Relaxed structures from a DFT study of N on O's site near the interface of SiO2 on the polar faces of Al0.25Ga0.75N

They can include metastable forms and reference structures, such as a clean host or a free molecule. Learned potentials proposed many of the starting structures, and made any amorphous part.

A periodic cell (Al20Ga59H6N76O72Si33, charge -1), relaxed in r2SCAN:
266
Lattice="11.4786 0 0 -0.4415 11.4701 0 0.8757 -0.6175 24.9292" pbc="T T T"
N 2.28 8.834 0.436
N 8.477 7.173 0.487
N 4.604 11.053 0.572
N 9.383 4.152 0.669
N 6.223 4.891 0.735
N 3.278 5.713 0.709
N 0.141 6.442 0.688
N 5.405 7.926 0.675
N 1.016 3.391 0.833
N 10.736 9.559 0.827
N 7.766 10.317 0.823
N 1.858 0.409 0.853
N 10.355 1.127 0.912
N 7.204 1.899 0.852
N 4.114 2.694 0.941
Ga 10.275 7.708 1.226
Ga 4.076 9.293 1.214
Ga 6.773 0.079 1.339
Ga 3.726 0.844 1.301
Ga 11.135 4.696 1.327
Ga 8.012 5.402 1.251
Ga 1.901 7.026 1.262
Ga 7.2 8.51 1.304
Al 1.032 10.061 1.274
Al 0.574 1.653 1.446
Ga 8.992 2.387 1.393
Ga 2.768 3.972 1.422
Al 5.001 6.17 1.374
Al 9.465 10.849 1.423
Ga 5.89 3.166 1.493
N 8.011 5.449 3.232
N 1.953 7.014 3.242
N 10.253 7.718 3.196
N 7.134 8.483 3.245
N 4.085 9.226 3.21
N 1.083 9.982 3.182
N 6.75 0.089 3.283
N 3.709 0.856 3.269
N 0.608 1.647 3.303
N 8.952 2.407 3.33
N 2.791 4.002 3.349
N 11.15 4.693 3.266
N 4.985 6.219 3.271
N 9.421 10.792 3.291
N 5.888 3.209 3.4
Ga 10.763 9.499 3.849
Ga 1.932 0.328 3.865
Ga 10.303 1.124 3.912
Ga 4.102 2.656 3.946
Ga 1.013 3.441 3.933
Ga 9.373 4.212 3.914
Al 6.297 4.977 3.922
Al 3.24 5.752 3.911
Ga 0.145 6.483 3.872
Ga 8.493 7.223 3.887
Al 5.399 7.989 3.869
Al 2.361 8.761 3.879
Ga 7.633 10.274 3.904
Ga 4.551 11.021 3.918
Ga 7.187 1.874 3.957
N 1.921 0.342 5.798
N 10.294 1.112 5.835
N 6.299 4.976 5.813
N 3.207 5.766 5.81
N 0.169 6.457 5.837
N 8.497 7.25 5.832
N 5.382 8.03 5.778
N 2.38 8.744 5.797
N 10.756 9.506 5.785
N 7.584 10.309 5.85
N 7.165 1.841 5.883
N 4.094 2.657 5.88
N 0.978 3.456 5.853
N 9.423 4.223 5.852
N 4.573 11.01 5.88
Ga 0.6 1.632 6.436
Ga 8.956 2.404 6.435
Al 11.167 4.703 6.447
Al 1.905 6.998 6.437
Ga 9.4 10.768 6.408
Al 6.74 0.095 6.483
Ga 3.674 0.848 6.483
Ga 5.881 3.187 6.5
Ga 2.759 3.968 6.464
Ga 8.057 5.468 6.514
Ga 4.984 6.25 6.517
Ga 10.279 7.741 6.454
Ga 7.146 8.507 6.496
Al 4.107 9.259 6.466
Ga 1.032 10.037 6.45
N 8.962 2.393 8.34
N 11.174 4.673 8.319
N 1.904 6.99 8.336
N 9.394 10.733 8.319
N 6.737 0.125 8.376
N 3.647 0.9 8.429
N 0.631 1.595 8.351
N 2.795 3.932 8.394
N 10.246 7.756 8.39
N 4.132 9.241 8.38
N 1.028 10.113 8.399
N 5.86 3.226 8.451
N 8.011 5.446 8.456
N 5.032 6.249 8.507
N 7.095 8.476 8.455
Ga 10.298 1.074 8.873
Al 4.105 2.691 8.949
Al 1.907 0.394 9.041
Ga 1.008 3.382 9.046
Ga 9.408 4.17 9.002
Ga 0.095 6.462 8.957
Ga 2.323 8.798 8.987
Ga 10.744 9.53 9.049
Ga 7.622 10.281 8.987
Ga 4.537 11.054 9.033
Ga 7.225 1.917 9.059
Al 6.303 4.955 9.145
Ga 3.236 5.704 9.057
Ga 8.485 7.238 9.111
Al 5.381 8.017 9.165
N 10.278 1.02 10.721
N 4.096 2.746 10.788
N 1.931 0.466 10.943
N 9.433 4.12 10.896
N 0.122 6.487 10.872
N 2.249 8.768 10.93
N 7.622 10.279 10.902
N 7.321 1.932 11.022
N 0.979 3.307 10.972
N 3.161 5.754 11.044
N 10.751 9.546 11.011
N 4.508 11.048 11.018
N 6.304 4.939 11.1
N 8.493 7.234 11.055
N 5.289 8.092 11.146
Al 1.825 7.003 11.228
Ga 3.719 1.002 11.408
Ga 9.381 10.805 11.446
Ga 6.769 0.138 11.537
Ga 11.193 4.648 11.547
Al 9.186 2.356 11.562
Ga 5.841 3.081 11.597
Al 0.349 1.581 11.709
Ga 2.718 3.891 11.653
Ga 8.162 5.387 11.672
Ga 10.301 7.742 11.728
Ga 7.17 8.539 11.687
Al 3.874 9.369 11.692
Ga 0.982 10.233 11.691
Ga 4.953 6.225 11.798
N 10.355 2.197 12.958
O 0.47 0.187 13.053
O 5.156 2.025 13.054
H 2.794 3.768 13.175
H 10.493 7.875 13.245
O 2.817 9.731 13.193
O 6.973 -0.026 13.309
O 11.437 5.175 13.267
O 8.729 5.159 13.386
O 7.494 8.931 13.452
O 5.036 6.059 13.631
O 9.092 11.036 13.718
Si 10.649 0.852 13.888
Si 7.534 10.428 14.034
Si 10.13 5.148 14.19
Si 5.297 2.271 14.653
Si 3.104 9.274 14.747
O 6.486 3.399 14.802
O 3.351 7.688 14.757
Si 4.229 6.348 14.994
O 4.489 10.02 15.038
O 3.829 2.708 15.175
O 10.207 3.909 15.235
O 10.146 6.473 15.177
O 3.089 5.219 15.27
O 10.93 1.281 15.439
O 5.693 1.023 15.596
O 1.246 3.223 15.626
O 7.018 10.499 15.579
Si 2.769 3.734 15.818
Si 11.176 2.837 15.927
O 1.942 9.559 15.851
Si 5.481 10.932 15.91
O 7.841 5.523 15.961
Si 7.213 4.009 16.116
O 5.173 6.522 16.348
Si 9.032 6.619 16.31
O 8.702 8.216 16.541
O 10.954 9.653 16.679
O 8.214 2.916 16.769
O 6.015 4.197 17.202
Si 1.012 9.4 17.177
O 3.011 3.76 17.401
Si 9.51 9.356 17.381
O 5.044 10.601 17.423
O 10.735 2.91 17.51
Si 5.686 5.708 17.685
O 8.615 10.681 17.694
O 9.576 6.165 17.771
O 1.111 7.944 17.938
Si 9.201 2.885 18.066
O 1.479 10.544 18.252
O 7.016 6.205 18.53
Si 3.186 4.606 18.74
O 4.46 5.614 18.727
O 9.011 1.537 18.921
Si 8.541 5.721 18.935
O 9.932 8.872 18.878
Si 5.451 -0.431 18.97
Si 8.531 0.009 19.029
O 8.743 4.111 19.049
O 1.894 5.553 18.962
O 4.523 0.895 19.146
O 6.96 -0.007 19.297
Si 1.438 7.067 19.287
Si 1.726 -0.366 19.771
O 3.428 3.443 19.825
O 4.514 9.735 19.825
O 2.121 1.19 19.969
O 2.658 7.826 20.028
Si 3.606 1.864 20.088
Si 10.016 9.801 20.214
O 11.236 10.852 20.201
O 8.988 6.436 20.312
O 11.651 6.85 20.302
O 8.709 10.726 20.327
Si 3.318 9.122 20.735
O 2.201 10.289 20.822
Si 10.258 7.086 21.082
O 10.132 8.678 21.349
O 4.342 1.903 21.521
O 5.778 -0.264 22.084
O 3.663 8.672 22.265
Si 5.247 1.152 22.602
O 10.141 6.44 22.599
O 6.165 8.624 23.141
O 5.339 4.166 23.229
O 1.556 7.306 23.22
O 11.486 4.249 23.272
O 2.746 4.702 23.326
O 6.449 1.925 23.374
O 10.185 1.906 23.364
O 8.773 4.092 23.359
O 7.405 6.247 23.388
O 8.191 -0.57 23.549
O 1.54 0.875 23.477
O 4.685 6.595 23.522
O 8.744 8.323 23.543
Si 2.689 8.38 23.55
Ga 6.006 10.358 23.522
O 10.327 10.348 23.595
O 4.122 0.642 23.734
Ga 7.013 3.712 23.724
Ga 1.178 5.567 23.667
Si 8.961 6.74 23.677
O 1.982 9.859 23.657
Si 10.2 3.451 23.782
Si 4.197 5.067 23.838
Si 6.151 7.226 23.828
Ga 11.273 0.588 23.865
Si 2.704 -0.061 24.024
Si 8.855 9.852 23.981
H 1.923 2.765 24.737
H 11.558 9.033 24.736
H 8.038 1.255 24.756
H 5.08 2.125 24.858

A periodic cell (Al20Ga59H6N76O72Si33, charge -1), relaxed in r2SCAN:
266
Lattice="11.4786 0 0 -0.4415 11.4701 0 0.8757 -0.6175 24.9292" pbc="T T T"
N 2.299 8.844 0.446
N 8.496 7.183 0.492
N 4.628 11.067 0.577
N 9.405 4.162 0.679
N 6.244 4.902 0.744
N 3.298 5.725 0.721
N 0.162 6.452 0.704
N 5.425 7.941 0.684
N 1.038 3.401 0.844
N 10.756 9.569 0.841
N 7.79 10.334 0.834
N 1.881 0.42 0.866
N 10.379 1.138 0.922
N 7.228 1.912 0.86
N 4.138 2.704 0.945
Ga 10.296 7.718 1.24
Ga 4.097 9.307 1.221
Ga 6.795 0.091 1.347
Ga 3.751 0.855 1.307
Ga 11.157 4.706 1.341
Ga 8.034 5.413 1.26
Ga 1.922 7.037 1.276
Ga 7.223 8.524 1.311
Al 1.054 10.071 1.286
Ga 9.017 2.398 1.405
Ga 2.792 3.981 1.429
Al 5.024 6.183 1.382
Al 9.489 10.861 1.437
Al 0.598 1.663 1.459
Ga 5.913 3.178 1.502
N 8.042 5.46 3.242
N 10.281 7.729 3.212
N 4.114 9.235 3.219
N 1.111 9.99 3.194
N 6.781 0.097 3.291
N 3.739 0.865 3.275
N 0.637 1.656 3.318
N 8.982 2.416 3.344
N 11.177 4.702 3.279
N 5.015 6.23 3.279
N 1.98 7.022 3.258
N 7.166 8.493 3.254
N 9.453 10.804 3.304
N 5.916 3.218 3.409
N 2.819 4.009 3.356
Ga 1.965 0.335 3.873
Ga 10.334 1.134 3.931
Ga 1.041 3.453 3.945
Ga 9.402 4.223 3.929
Al 6.328 4.987 3.93
Al 3.272 5.758 3.918
Ga 0.17 6.492 3.888
Ga 8.522 7.234 3.905
Al 5.432 8 3.876
Al 2.39 8.771 3.891
Ga 10.791 9.511 3.866
Ga 7.668 10.284 3.917
Ga 4.582 11.031 3.923
Ga 7.215 1.881 3.966
Ga 4.129 2.663 3.953
N 1.964 0.344 5.806
N 6.339 4.986 5.822
N 3.246 5.768 5.816
N 5.426 8.04 5.785
N 2.416 8.75 5.811
N 10.788 9.522 5.802
N 10.336 1.126 5.857
N 7.196 1.845 5.893
N 4.124 2.66 5.888
N 1.011 3.47 5.866
N 9.457 4.233 5.867
N 0.196 6.463 5.856
N 8.534 7.26 5.853
N 7.631 10.319 5.861
N 4.612 11.016 5.881
Ga 0.653 1.64 6.441
Ga 8.986 2.415 6.444
Al 1.939 6.996 6.435
Ga 9.44 10.785 6.443
Al 6.778 0.093 6.49
Ga 3.717 0.847 6.496
Ga 5.909 3.196 6.5
Ga 2.793 3.971 6.476
Al 11.197 4.707 6.472
Ga 8.095 5.476 6.534
Ga 5.024 6.26 6.519
Ga 10.316 7.761 6.478
Ga 7.188 8.523 6.517
Al 4.152 9.268 6.469
Ga 1.064 10.045 6.467
N 8.978 2.401 8.347
N 1.942 6.974 8.327
N 6.779 0.106 8.375
N 3.705 0.892 8.446
N 0.72 1.599 8.354
N 5.882 3.237 8.446
N 2.83 3.931 8.409
N 11.203 4.667 8.358
N 10.292 7.792 8.416
N 4.19 9.245 8.379
N 1.071 10.111 8.419
N 9.446 10.778 8.361
N 8.057 5.453 8.482
N 5.077 6.258 8.508
N 7.15 8.499 8.475
Ga 10.368 1.13 8.865
Ga 2.381 8.781 8.937
Ga 7.221 1.897 9.032
Al 4.138 2.685 8.961
Ga 9.431 4.156 9.043
Ga 0.128 6.477 8.958
Ga 7.681 10.305 9.049
Al 1.981 0.378 9.057
Ga 1.054 3.378 9.073
Al 6.339 4.959 9.145
Ga 3.286 5.701 9.051
Ga 8.532 7.258 9.123
Ga 10.774 9.574 9.123
Ga 4.598 11.051 9.072
Al 5.438 8.025 9.171
N 10.433 1.215 10.697
N 4.114 2.735 10.8
N 0.156 6.502 10.876
N 2.343 8.712 10.857
N 2.032 0.394 10.994
N 7.26 1.899 10.966
N 1.03 3.285 11.033
N 9.447 4.082 10.962
N 3.211 5.739 11.035
N 7.718 10.319 10.958
N 6.334 4.938 11.101
N 8.546 7.252 11.056
N 10.779 9.648 11.097
N 4.573 11.026 11.06
Al 1.877 6.977 11.196
N 5.352 8.091 11.152
Ga 3.832 0.995 11.504
Al 9.073 2.285 11.531
Ga 11.225 4.669 11.512
Al 0.559 1.462 11.609
Ga 5.858 3.076 11.575
Ga 9.405 11.093 11.586
Ga 6.858 0.123 11.688
Ga 2.775 3.899 11.674
Ga 8.185 5.413 11.663
Ga 7.246 8.569 11.732
Al 3.935 9.343 11.652
Ga 1.124 10.09 11.656
Ga 4.997 6.231 11.802
Ga 10.325 7.807 11.751
N 9.224 1.279 12.998
O 5.137 1.911 13.037
O 11.721 0.439 13.106
O 2.576 9.694 13.109
H 2.875 3.801 13.193
O 11.438 5.13 13.253
H 10.569 7.841 13.267
O 8.72 5.242 13.38
O 6.499 11.121 13.415
O 7.527 8.715 13.531
O 5.016 6.036 13.631
Si 10.308 0.608 14.046
Si 10.121 5.163 14.163
Si 7.508 10.169 14.249
O 9.094 10.644 14.459
Si 5.258 2.226 14.643
O 6.411 3.397 14.735
O 3.33 7.711 14.654
Si 2.937 9.271 14.675
O 4.225 10.184 14.879
O 10.143 3.801 15.038
Si 4.184 6.359 14.969
O 3.784 2.685 15.149
O 10.179 6.408 15.227
O 3.052 5.22 15.262
O 10.817 1.323 15.424
O 5.707 1.007 15.598
O 1.191 3.238 15.595
O 6.729 10.193 15.7
Si 2.725 3.725 15.794
O 1.836 9.483 15.831
Si 11.114 2.846 15.886
O 7.787 5.538 15.897
Si 5.279 10.881 15.875
Si 7.141 4.032 16.041
O 5.09 6.566 16.343
Si 8.988 6.607 16.28
O 8.663 8.203 16.46
O 8.147 2.954 16.698
O 10.918 9.641 16.663
O 5.937 4.223 17.119
Si 0.95 9.373 17.185
Si 9.45 9.362 17.293
O 4.686 10.574 17.349
O 2.95 3.735 17.38
O 10.649 3.006 17.455
O 8.584 10.708 17.568
Si 5.605 5.715 17.657
O 9.488 6.16 17.757
Si 9.112 2.911 18.006
O 1.058 7.925 17.95
O 1.431 10.526 18.246
O 6.932 6.204 18.506
Si 3.11 4.577 18.727
O 4.388 5.579 18.706
O 8.913 1.539 18.82
O 9.809 8.866 18.809
Si 5.309 -0.452 18.886
Si 8.44 0.005 18.887
Si 8.453 5.717 18.918
O 8.638 4.104 19.018
O 1.819 5.525 18.957
O 6.856 -0.07 19.051
O 4.454 0.906 19.145
Si 1.385 7.045 19.292
Si 1.642 -0.404 19.771
O 3.329 3.418 19.822
O 4.424 9.747 19.815
O 2.062 1.142 20.013
O 2.626 7.773 20.03
Si 3.537 1.845 20.107
Si 9.893 9.801 20.137
O 11.134 10.833 20.146
O 8.589 10.739 20.212
O 8.919 6.412 20.298
O 11.586 6.872 20.298
Si 3.251 9.093 20.727
O 2.083 10.211 20.821
Si 10.179 7.095 21.056
O 9.992 8.689 21.288
O 4.307 1.902 21.525
O 5.798 -0.243 22.07
O 3.645 8.669 22.252
Si 5.247 1.165 22.591
O 10.111 6.46 22.577
O 6.159 8.643 23.149
O 5.353 4.19 23.233
O 1.555 7.32 23.241
O 11.488 4.28 23.277
O 2.759 4.713 23.342
O 6.447 1.944 23.361
O 10.213 1.919 23.373
O 8.784 4.098 23.372
O 7.406 6.26 23.398
O 1.561 0.885 23.489
O 4.689 6.614 23.536
Ga 6.024 10.382 23.515
O 8.211 -0.556 23.553
O 8.742 8.337 23.568
Si 2.699 8.386 23.558
O 10.346 10.355 23.597
O 4.144 0.64 23.739
Ga 7.023 3.723 23.729
Ga 1.193 5.58 23.682
Si 8.962 6.752 23.685
O 2 9.868 23.675
Si 10.215 3.464 23.792
Si 6.157 7.245 23.838
Ga 11.294 0.596 23.874
Si 4.21 5.083 23.85
Si 2.723 -0.053 24.038
Si 8.874 9.866 23.992
H 1.944 2.773 24.748
H 11.579 9.041 24.749
H 8.066 1.267 24.764
H 5.107 2.132 24.861

A periodic cell (Al20Ga59H6N76O72Si33, charge +1), relaxed in r2SCAN:
266
Lattice="11.4786 0 0 -0.4415 11.4701 0 0.8757 -0.6175 24.9292" pbc="T T T"
N 8.493 7.181 0.504
N 2.298 8.842 0.46
N 4.625 11.068 0.587
N 9.404 4.161 0.694
N 3.296 5.724 0.733
N 0.16 6.452 0.717
N 5.422 7.941 0.695
N 6.241 4.9 0.758
N 1.88 0.42 0.877
N 10.376 1.137 0.939
N 7.226 1.911 0.877
N 1.035 3.4 0.858
N 10.753 9.569 0.856
N 7.786 10.334 0.85
N 4.135 2.703 0.959
Ga 10.292 7.717 1.241
Ga 4.095 9.308 1.22
Ga 3.748 0.854 1.307
Ga 11.155 4.705 1.345
Ga 8.031 5.411 1.262
Ga 1.921 7.036 1.278
Ga 7.22 8.524 1.312
Al 1.052 10.071 1.288
Ga 6.792 0.091 1.351
Ga 9.015 2.397 1.412
Ga 2.788 3.98 1.433
Al 5.021 6.182 1.385
Al 9.486 10.861 1.445
Al 0.595 1.662 1.466
Ga 5.91 3.177 1.509
N 10.278 7.73 3.225
N 4.11 9.235 3.23
N 1.106 9.991 3.209
N 6.778 0.097 3.308
N 3.734 0.864 3.287
N 0.633 1.655 3.333
N 11.174 4.7 3.294
N 8.039 5.458 3.255
N 5.012 6.229 3.291
N 1.976 7.021 3.271
N 7.164 8.494 3.267
N 9.449 10.805 3.321
N 8.979 2.415 3.362
N 5.912 3.216 3.425
N 2.814 4.006 3.37
Ga 1.96 0.335 3.873
Ga 10.33 1.134 3.934
Ga 1.037 3.45 3.948
Ga 9.397 4.222 3.929
Al 6.325 4.986 3.928
Al 3.267 5.757 3.914
Ga 0.167 6.49 3.882
Ga 8.518 7.231 3.899
Al 5.428 7.999 3.871
Al 2.387 8.769 3.888
Ga 10.787 9.51 3.865
Ga 7.665 10.283 3.917
Ga 4.577 11.029 3.917
Ga 7.212 1.881 3.968
Ga 4.125 2.66 3.95
N 1.958 0.346 5.824
N 6.336 4.984 5.832
N 3.24 5.765 5.823
N 5.42 8.039 5.791
N 2.412 8.748 5.823
N 10.782 9.524 5.819
N 10.33 1.127 5.878
N 7.195 1.848 5.912
N 4.119 2.656 5.899
N 1.004 3.465 5.883
N 9.45 4.229 5.883
N 0.189 6.459 5.867
N 8.528 7.255 5.861
N 7.629 10.32 5.882
N 4.606 11.016 5.892
Ga 0.645 1.639 6.446
Ga 8.983 2.416 6.444
Al 1.932 6.991 6.425
Ga 9.438 10.79 6.443
Al 6.77 0.095 6.478
Ga 3.714 0.846 6.487
Ga 5.901 3.198 6.487
Ga 2.789 3.969 6.463
Al 11.189 4.705 6.468
Ga 8.092 5.473 6.529
Ga 5.018 6.258 6.502
Ga 10.309 7.755 6.46
Ga 7.182 8.517 6.497
Al 4.148 9.267 6.457
Ga 1.063 10.043 6.453
N 1.934 6.966 8.332
N 6.765 0.114 8.386
N 0.703 1.596 8.385
N 8.975 2.402 8.372
N 2.826 3.926 8.408
N 11.188 4.667 8.369
N 10.281 7.787 8.414
N 4.186 9.247 8.386
N 1.073 10.107 8.426
N 9.446 10.789 8.393
N 3.701 0.884 8.464
N 5.873 3.237 8.454
N 8.054 5.451 8.499
N 5.071 6.256 8.505
N 7.141 8.497 8.475
Ga 10.361 1.146 8.883
Ga 0.119 6.476 8.941
Ga 2.381 8.768 8.912
Al 1.977 0.374 9.047
Ga 7.206 1.913 8.997
Al 4.129 2.682 8.955
Ga 9.423 4.161 9.05
Ga 3.284 5.695 9.032
Ga 7.661 10.3 8.995
Ga 4.585 11.044 9.05
Ga 1.054 3.392 9.05
Al 6.329 4.962 9.133
Ga 8.523 7.259 9.107
Al 5.428 8.014 9.15
Ga 10.785 9.553 9.075
N 10.408 1.215 10.764
N 4.102 2.725 10.803
N 2.355 8.693 10.845
N 0.139 6.506 10.87
N 7.688 10.328 10.933
N 2.022 0.387 11.009
N 7.243 1.903 10.97
N 1.023 3.304 11.018
N 9.43 4.053 11.003
N 3.208 5.734 11.026
N 6.323 4.935 11.101
N 8.528 7.267 11.059
N 5.344 8.082 11.146
N 10.805 9.623 11.085
N 4.584 11.018 11.123
Al 1.869 6.96 11.175
Ga 9.439 10.976 11.432
Ga 3.818 0.998 11.524
Al 9.021 2.257 11.479
Ga 11.22 4.676 11.514
Ga 6.833 0.128 11.576
Al 0.588 1.517 11.572
Ga 5.829 3.095 11.57
Ga 1.166 10.052 11.595
Ga 2.768 3.91 11.667
Ga 8.161 5.418 11.659
Ga 10.321 7.774 11.749
Ga 7.209 8.566 11.667
Al 3.93 9.311 11.66
Ga 4.979 6.22 11.803
N 9.082 0.915 12.96
O 5.147 1.896 13.042
O 11.656 0.706 13.141
O 2.569 9.736 13.092
H 2.856 3.805 13.183
O 11.432 5.182 13.242
H 10.493 7.878 13.274
O 7.776 0.315 13.399
O 8.712 5.359 13.372
O 7.313 9.045 13.447
O 5.014 6.031 13.629
Si 10.383 0.568 14.139
Si 10.111 5.206 14.147
Si 7.674 10.316 14.319
Si 5.201 2.314 14.634
O 3.372 7.768 14.587
O 9.272 10.588 14.575
O 6.389 3.449 14.703
Si 2.96 9.316 14.657
O 4.273 10.24 14.804
O 10.09 3.765 14.906
Si 4.172 6.394 14.956
O 3.728 2.777 15.103
O 2.997 5.296 15.242
O 10.204 6.384 15.272
O 10.718 1.373 15.483
O 5.622 1.089 15.594
O 1.136 3.292 15.562
O 6.727 10.464 15.598
Si 2.668 3.803 15.783
O 1.897 9.524 15.842
Si 11.064 2.925 15.876
O 7.779 5.584 15.877
Si 5.215 10.978 15.887
Si 7.109 4.09 16.024
O 5.068 6.615 16.327
Si 8.99 6.627 16.297
O 8.695 8.241 16.416
O 8.11 2.996 16.661
O 10.968 9.65 16.662
O 5.898 4.276 17.086
Si 0.998 9.38 17.203
Si 9.498 9.373 17.294
O 4.67 10.58 17.335
O 10.591 3.136 17.421
O 2.892 3.789 17.36
O 8.609 10.714 17.525
Si 5.569 5.762 17.652
O 9.452 6.197 17.78
O 1.088 7.923 17.94
Si 9.059 2.963 17.986
O 1.469 10.531 18.26
O 6.897 6.25 18.492
O 8.908 1.561 18.748
Si 3.086 4.597 18.732
O 4.348 5.619 18.685
Si 8.457 0.02 18.846
O 9.829 8.882 18.805
Si 5.316 -0.458 18.896
Si 8.406 5.753 18.935
O 6.873 -0.088 18.986
O 8.561 4.133 19.003
O 1.794 5.529 19
O 4.474 0.902 19.15
Si 1.375 7.059 19.312
Si 1.669 -0.391 19.787
O 3.362 3.419 19.786
O 4.441 9.731 19.803
O 2.074 1.161 20
O 2.611 7.794 20.046
Si 3.553 1.853 20.108
Si 9.904 9.82 20.141
O 8.614 10.78 20.174
O 11.162 10.825 20.151
O 8.885 6.434 20.311
O 11.555 6.91 20.288
Si 3.265 9.101 20.742
O 2.126 10.247 20.837
Si 10.155 7.115 21.066
O 9.954 8.709 21.292
O 4.313 1.913 21.527
O 5.799 -0.236 22.068
O 3.654 8.673 22.263
Si 5.246 1.17 22.599
O 10.101 6.467 22.578
O 5.354 4.194 23.241
O 1.561 7.316 23.247
O 6.156 8.645 23.16
O 11.483 4.284 23.291
O 6.444 1.944 23.377
O 10.204 1.919 23.39
O 8.784 4.109 23.39
O 2.757 4.705 23.354
O 7.399 6.259 23.408
O 1.557 0.883 23.502
Ga 6.023 10.385 23.514
O 8.21 -0.556 23.566
O 4.68 6.617 23.551
O 8.737 8.333 23.588
Si 2.703 8.383 23.567
O 10.345 10.352 23.617
O 4.142 0.639 23.744
Ga 7.022 3.725 23.736
Ga 1.194 5.578 23.689
Si 8.956 6.747 23.694
O 2.001 9.863 23.689
Si 10.213 3.465 23.804
Si 6.152 7.246 23.845
Ga 11.289 0.596 23.884
Si 4.207 5.082 23.858
Si 2.72 -0.055 24.044
Si 8.871 9.864 24.004
H 8.065 1.268 24.78
H 1.94 2.771 24.762
H 11.574 9.044 24.763
H 5.109 2.133 24.874
